Ru(0001), with a quarter layer of O in hcp hollows (2×2), surface Ru atom (bonded to 9 Ru, and to N of the adsorbate; 1.1 Å below the adsorbate-free surface's top heavy atom) beside intact adsorbed HNEt2, coverage 0.99 per nm²
functional: r2SCAN ΔSCF on r2SCAN+rVV10 geometries
remark: its lab check passed, but had no case like this
core-level Ru 3d5/2 binding energy (from the Fermi level, calibrated to one measured line): 279.65 eV
core-level Ru 3d5/2 binding-energy shift (relative to the substrate's own line): -0.34 eV
initial-state part of the Ru 3d5/2 shift (relative to the substrate's own line): -0.30 eV
final-state (screening) part of the Ru 3d5/2 shift (relative to the substrate's own line): -0.04 eV